Calculated properties

Within r²SCAN+U, Pu2NaKBr8 (P2/m, monoclinic) is found to have a volume of 36.6 Å³/atom.

Within r²SCAN, Ni9Hf2Sc (P4/mmm, tetragonal) is found to have a volume of 12.5 Å³/atom.

CmV(PO4)2 (C2, monoclinic) was studied in r²SCAN+U, where its volume equals 12.2 Å³/atom.

RhSi4P4 (P1) was studied in r²SCAN, where its volume equals 17.0 Å³/atom.

Ce2Se3O9 (Pnma, orthorhombic) was studied in r²SCAN+U, where its volume equals 15.1 Å³/atom.

Within r²SCAN, AuCoLa2C (P4/mmm, tetragonal) is found to have a volume of 21.2 Å³/atom.

TaNiSr4O8 (Cmmm, orthorhombic) was studied in r²SCAN+U, where its volume equals 13.8 Å³/atom.

Within r²SCAN, IrY3S2 (I4/mmm, tetragonal) is found to have a volume of 22.3 Å³/atom.